DFT results

B1-phase Al0.67Sc0.33N with Ge occupying 12.5% of the cation sites and 4.17% of the cation sites vacant for charge compensation (zero pressure, one Al24Sc16Ge6N48 SQS) was studied in r2SCAN+rVV10, where its Al effective coordination number equals 5.7, its average bond distance of Al to its bonded neighbors equals 2.059 Å, its Sc effective coordination number equals 5.9, its average bond distance of Sc to its bonded neighbors equals 2.170 Å, its Ge effective coordination number equals 5.6 and its average bond distance of Ge to its bonded neighbors equals 2.038 Å.
Within r2SCAN, a Zn atom (neighbours O at 1.93, 1.93 and 2.06 Å; H at 1.71 Å; nearest metal Zn at 2.97 Å; 1.71 Å from the defect) at interstitial H (charge -1; as H on metal; nearest metals Zn at 1.7 Å, In at 1.9 Å, Zn at 3.2 Å, Ga at 3.3 Å and Ga at 3.3 Å) in amorphous In-Ga-Zn-O (In:Ga:Zn = 1:1:2) (remark: not checked against measurements; a learned potential made the glass; usually not the lowest form at this charge; without the cell's charged background, about 0.2 eV higher per unit of positive charge; with the core hole its sign may differ) is found to have an initial-state zinc 1s core-electron binding energy minus its mean value in the film without defects of 0.27 eV and an initial-state contribution to the Zn 1s binding energy shift, referenced to the same atom with no defect present of 0.31 eV.
Within LDA, ZrO2:Ti (Pca2₁, Ti on 18.8% of cation sites) (σ = 0, Zr26Ti6O64 SQS (one configuration), homogeneous P reversal through Pbcm, O anions traversing the metal planes) (remark: the same calculation in r2SCAN+rVV10 missed its lab check; real films switch at far lower fields) is found to have a forward-switching intrinsic Ec, from the steepest gradient of the energy–polarization path of 12.1 MV/cm and a backward-switching intrinsic Ec, from the steepest gradient of the energy–polarization path of 11.7 MV/cm.
Within RPBE, a 5-atom Ag cluster on bare TaC(100) (unreacted with the surface) (remark: the same calculation in r2SCAN+rVV10 missed its lab check) is found to have an energy of the heaped or upright form less the flat-lying form of -0.08 eV.
a 2-atom Mo cluster on Si(100)-(2×1), with one NH2 and one H on each dimer, and every NH2 on the same side of the row (lowest form found, including any reaction with the surface) was studied in r2SCAN+rVV10 (remark: may include a change of the surface itself; an atom lies within the surface; it reacts with the surface, and a lower structure may well be missing), where its shortest Mo-Mo bond length in the cluster equals 2.19 Å, its shortest interatomic distance to H in the surface equals 1.70 Å, its net atomic charge summed over the cluster, Bader method equals 1.41 e, its net Hirshfeld spin moment of the cluster equals 0.0 μB and its cluster–support adhesion energy, E_adh (gas-phase cluster fixed in the adsorbed geometry as reference, positive for binding) equals 5.02 eV.
A silicon substitutional on hafnium (SiHf) in monoclinic HfO2 (P21/c) (net magnetization 1 μB (q = -1), 0 μB (q = -2)) was studied in HSE06, where its mass-weighted structural difference ΔQ = (Σ mi ΔR_i²)^½ between charge states -1 and -2 equals 1.96 amu^½ Å and its maximum atomic displacement between charge states -1 and -2 equals 0.13 Å.
Within rev-vdW-DF2//r2SCAN+rVV10, the reaction Ni* + 2 Cl* + CH3CN(g) → Ni vacancy + NiCl2(CH3CN)(g) at a top Ni atom (originally bonded to 5 Cl) on NiCl2 surface with (10-14) orientation (surface unit cell of 1.44 nm²) (remark: not checked against measurements) is found to have an energy of the overall reaction per atom removed of 1.95 eV.
HCl-mediated Ge–O bond scission in the GeO2 model cluster Ge(OH)3-OGe(OH)3 in water (3 additional explicit water molecules, 1 M preassociated etchant, associative pathway) was studied in ωB97M-V/SMD//B3LYP-D4 (remark: this method missed its lab check; the change with temperature is unreliable), where its Gibbs energy of activation at 80 °C taken as the largest increase from the reactants or any preceding minimum equals 32.0 kJ mol⁻¹ and its log10 of the per-bond transition state theory rate in s⁻¹ at 80 °C with 1 M preformed etchant complex equals 8.1.